Computed values

We ran r2SCAN on interstitial V in diamond cubic Si (Fd-3m) (charge +2, 3 unpaired electrons) and found that its on-site force constant of V (in any direction) is 10.1 eV/Å².

We ran HSE06 on vanadium on the indium site in bixbyite In2O3 (+2 charge state, on the C2 indium site) and found that its on-site force constant of V (softest direction) is 27.2 eV/Å², its on-site force constant of V (intermediate direction) is 31.6 eV/Å² and its on-site force constant of V (stiffest direction) is 35.0 eV/Å².

We ran r2SCAN on V on In's site in ZnInGaO4 (R3m) (ordered model, charge +2) and found that its on-site force constant of V (softest direction) is 18.6 eV/Å², its on-site force constant of V (intermediate direction) is 27.6 eV/Å² and its on-site force constant of V (stiffest direction) is 27.6 eV/Å².

When vanadium on the carbon site in 4H-CSi (polytype 4H, cubic-like (k) C position, uncharged defect, 3 unpaired e⁻, V displaced on relaxation to an interstitial-like position next to the vacated site) is calculated with PBEsol (remark: from a small supercell, whose images affect the defect strongly), the on-site force constant of V (softest direction) is 14.2 eV/Å², the on-site force constant of V (intermediate direction) is 29.4 eV/Å² and the on-site force constant of V (stiffest direction) is 29.6 eV/Å².

We ran HSE06 on vanadium on the magnesium site in MgO (charge state 0, 3 unpaired spins) and found that its on-site force constant of V (in any direction) is 18.5 eV/Å².

We ran HSE06 on vanadium on the zinc site in OZn (q = +3) and found that its on-site force constant of V (softest direction) is 45.8 eV/Å², its on-site force constant of V (intermediate direction) is 47.9 eV/Å² and its on-site force constant of V (stiffest direction) is 47.9 eV/Å².

When vanadium on the gallium site in GaP (charge state 0, 2 unpaired spins) is calculated with PBEsol (remark: from a small supercell, whose images affect the defect strongly), the on-site force constant of V (in any direction) is 13.5 eV/Å².